Computed values

1. Ca4GaSb (P4/mmm): GGA-PBEsol bulk elastic modulus 32 GPa
2. AgZnAsS4 (I-4): SevenNet-l3i5 (machine-learned potential) bulk elastic modulus 28 GPa
3. Y2AgSn (Fm-3m): PET-OMat-S (machine-learned potential) bulk elastic modulus 63 GPa
4. Ga4AlSb5 (I-4m2): PET-OMAD-S (machine-learned potential) bulk elastic modulus 48 GPa
5. Zn7S6Se (R3m): Stillinger-Weber (force field) bulk elastic modulus 82 GPa
6. RbMg4P2As (P4/mmm): PBEsol+D3(BJ) bulk elastic modulus 36 GPa
7. MoSn2 (I4/mcm): GGA-PBEsol bulk elastic modulus 131 GPa
8. TaNb (Cmme): HSE06 bulk elastic modulus 195 GPa
9. RuZn2Al6 (P-62m): PET-OMat-S (machine-learned potential) bulk elastic modulus 94 GPa
10. AgHg2BTe4 (I-4): GGA-PBEsol bulk elastic modulus 52 GPa
11. LiAlSe2 (P-3m1): GGA-PBEsol bulk elastic modulus 54 GPa
12. ZnHgSe2 (Cmmm): Stillinger-Weber (force field) bulk elastic modulus 60 GPa
13. Ti3Co4Zn (R-3m): MACE-MPA-0 (machine-learned potential) bulk elastic modulus 175 GPa
14. ScRh2Ag (P4/mmm): HSE06 bulk elastic modulus 160 GPa
15. Ta4Nb3 (P6/mmm): HSE06 bulk elastic modulus 195 GPa
16. Nb2TaMo3 (Cmm2): PET-OMAD-S (machine-learned potential) bulk elastic modulus 201 GPa
17. VCo2 (Immm): MACE-MPA-0 (machine-learned potential) bulk elastic modulus 216 GPa
18. Mg2NiAg (P4/mmm): GGA-PBEsol bulk elastic modulus 83 GPa
19. Mg2ZnIn2Se6 (P1): GGA-PBEsol bulk elastic modulus 34 GPa
20. Na2MgH4 (I4/mmm): PET-OMat-S+D3(BJ) (machine-learned potential) bulk elastic modulus 33 GPa
21. VMo2 (I4/mmm): GGA-PBEsol bulk elastic modulus 255 GPa
22. Ga2AlP2As (I-4m2): LDA bulk elastic modulus 86 GPa
23. KCd2GaSe4 (I-4): GGA-PBEsol bulk elastic modulus 42 GPa
24. Zn2Ge2PAs3 (C2): GGA-PBEsol bulk elastic modulus 72 GPa
25. Ga4Al2PSb5 (P3m1): PET-OMat-S (machine-learned potential) bulk elastic modulus 49 GPa
26. InZrAg (P6_3/mmc): HSE06 bulk elastic modulus 102 GPa
27. scandium(III) selenide (Immm): GGA-PBEsol bulk elastic modulus 50 GPa
28. Al5As3P2 (R3m): MACE-MPA-0 (machine-learned potential) bulk elastic modulus 89 GPa
29. Cs2Ag2ZrS3Se (P1): GGA-PBEsol bulk elastic modulus 26 GPa
30. NbRuNiAl (P4mm): MACE-MPA-0 (machine-learned potential) bulk elastic modulus 193 GPa
31. Ca2NF (R-3m): r²SCAN bulk elastic modulus 75 GPa
32. Y3Zr3Sb2As4 (P-1): GGA-PBEsol bulk elastic modulus 95 GPa